Computed values

r2SCAN gives interstitial Co in amorphous Al2SiO5 (charge +2, mean over cells) (remark: a learned potential made the glass) a Bader charge of cobalt (Co) at the saddle point of the diffusion hop of 1.34 e, a saddle-point net spin moment for migration of 3 μB, a closest-atom distance from Co in the transition-state configuration for migration of 1.93 Å and a transition-state strain energy of the glass matrix for migration of 2.71 eV. r2SCAN gives interstitial Co in amorphous La2O3 (charge +1, mean over cells) (remark: a learned potential made the glass) a Bader charge of Co at the start of migration of 0.54 e, a total magnetic moment in the initial state of migration of 2 μB, a nearest-neighbor distance of Co in the initial state of migration of 1.77 Å and a lattice strain energy of the amorphous network before the migration jump of -0.23 eV. r²SCAN on r²SCAN+rVV10 geometries predicts that a Co atom (in CHCoO2; bonded to 2 O and C, and to 2 O of the surface) of the adsorbed product of the step O-Co(C5H5)* + HCOOH → O-Co(O2CH)* + CpH (earlier: CoCp2 binds at O-H and loses Cp as CpH) on α-cristobalite SiO2 (101) with silanol number αOH = 4.9 nm⁻² (single silanols) (coverage 0.61 per nm²) (remark: the product may have lower forms; less sure, as electrons probably drifted into a level that the hole pulls down) has a Co Bader charge (core-hole state, incl. hole charge) of 1.21 e, a Co local magnetic moment (spin part, with core hole) of 1.61 μB and an extra electrons in the adsorbate's Bader volumes with the core hole relative to the ground state (overestimate of charge transfer) of 0.69. r²SCAN on r²SCAN+rVV10 geometries gives a surface Co atom (bonded to H and 9 Co; level with the adsorbate-free surface's top heavy atom; one of 3 alike) beside reacted AlHMe2 (split into CH3Al (on Co), H (on Co) and CH3 (on Co)) on Co(0001) (clean surface) (coverage 1.19 per nm²) (remark: other products may be lower) a ground-state partial charge on Co from Bader analysis of 0.06 e, a Co Bader charge (core-hole state, incl. hole charge) of -0.05 e, a site-resolved Co spin moment in the electronic ground state of 1.80 μB, a Co local magnetic moment (spin part, with core hole) of 0.46 μB and a peak-to-peak variation of the initial-state cobalt 2p3/2 shift among like atoms of 0.05 eV. r2SCAN predicts that an excess Co atom dissolved in P-doped SiO2 glass with P:Si of 1:8 (charge 0, mean over cells' lowest sites) (remark: the glass is a bond-switching model) has a q_Bader(Co) of 1.28 e and a total spin moment M_tot of 3 μB. r2SCAN predicts that interstitial Co in amorphous Y2O3 (charge 0, mean over cells) (remark: a learned potential made the glass) has a Bader charge of cobalt (Co) at the saddle point of the diffusion hop of 0.14 e, a saddle-point net spin moment for migration of 1 μB, a closest-atom distance from Co in the transition-state configuration for migration of 1.81 Å and a transition-state strain energy of the glass matrix for migration of -0.60 eV. r2SCAN predicts that interstitial Co in amorphous GeSe (charge +1, mean over cells' lowest sites) (remark: a learned potential made the glass; charge or spin leaves the guest in some cells) has a q_Bader(Co) of 0.18 e and a total spin moment M_tot of 1 μB.